Simulation summary

r2SCAN+rVV10 predicts that AlMe3 adsorbed on amorphous SiO2 with 4.1 F per nm² (molecularly adsorbed at 0.69 per nm²) (remark: one small patch, and a learned potential made the glass; the surface is metastable, as it has a lower form; at best metastable, as a reacted form is lower in r2SCAN+rVV10) has a shortest bond from adsorbate Al to surface F of 2.26 Å and a largest change in Al-C bond length on adsorption of 0.011 Å.